* Na3Pr2TbTe6 [C2/m]: r2SCAN+rVV10 ΔE(VB1–VB2) 0.00 eV
* BaSr2CaPt [P4/mmm]: r²SCAN minimum Sr–Pt interatomic distance 3.02 Å, minimum Ba–Pt interatomic distance 3.10 Å, minimum Ba–Ca interatomic distance 4.27 Å
* MoPt2GeSi2 [Pmc21]: r²SCAN reflectance at a wavelength of 450 nm 46 %, reflectance at a wavelength of 550 nm 46 %, reflectance at a wavelength of 633 nm 47 %, reflectance at a wavelength of 650 nm 47 %
* Rb2KCaCl5 [Immm]: r2SCAN+rVV10 effective electron mass in the a direction 0.47 mₑ, electron m* (∥ c) 0.50 mₑ, electron effective mass along b 0.53 mₑ
* ErSi2 [I41/amd]: r²SCAN NN Si–Si separation 2.34 Å, minimum Er–Si interatomic distance 3.00 Å
* CsCl4F [C2/m]: r2SCAN+rVV10 shifted to the HSE06 gap long-wavelength refractive index 1.74, high-frequency dielectric constant 3.03, refractive index at a wavelength of 589 nm 1.80, long-wavelength Δn 0.725, birefringence (λ = 589 nm) 0.847, energy at which direct absorption first reaches 1 per micrometre 3.87 eV
* CoMnCrO4 [Imma]: r2SCAN+U n-type DOS effective mass 1.1 mₑ, electron effective density of states (Nc) at 300 K 2.9e+19 per cm³, separation between the lowest conduction band and the next one of the same spin 0.00 eV, hole mass 11 mₑ, valence-band density-of-states effective mass 14 mₑ, hole effective density of states (Nv) at 300 K 1.3e+21 per cm³
* PaO2F [P3m1]: r²SCAN E above hull 58 meV/atom, cohesive energy 7.10 eV/atom, volumetric mass density 8.18 g/cc, spin-orbit-corrected formation energy per atom -3.890 eV/atom
* MgAg2Zn2 [C2/m]: r²SCAN imaginary part of the dielectric constant due to interband transitions at 3 eV 7.6, imaginary part of the dielectric constant due to interband transitions at 5 eV 2.3
* Ag4HgCl7 [P-1]: r2SCAN+rVV10 C44 12.4 GPa, C55 7.3 GPa, C66 8.3 GPa, C14 -2.2 GPa, C15 0.7 GPa, C16 2.2 GPa
* LaMgBi2 [P4/nmm]: r2SCAN+rVV10 occupied Bi 6p band center relative to the Fermi level -2.95 eV
* Y4CP [C2/c]: r2SCAN+rVV10 (remark: metallic, and in good metals electrons carry most of the heat) bulk/shear modulus ratio 1.56, longitudinal wave velocity 5.07 km/s, sound velocity v_T (shear mode) 2.98 km/s, v_m 3.30 km/s, Debye characteristic temperature 336 K, minimum phonon thermal conductivity 0.72 W m-1 K-1
* Rh3ZnIn2 [P4/mmm]: r²SCAN rhodium 4d density of states at the Fermi energy per eV per rhodium atom 0.35, zinc 3d density of states at the Fermi energy per eV per zinc atom 0.010, indium 5s density of states at the Fermi energy per eV per indium atom 0.012, indium 5p density of states at the Fermi energy per eV per indium atom 0.097
* GdY2Mg3ZnGa2 [Amm2]: r²SCAN DOS(E_F) 0.39 per eV per atom
* InSnO2F [P4mm]: r2SCAN+rVV10 ΔE(VB1–VB2) 2.26 eV
* AuSn2P [R-3m]: r²SCAN L* (CIELAB colour) 89, CIELAB a* 2, color parameter b* -1, chroma C* 2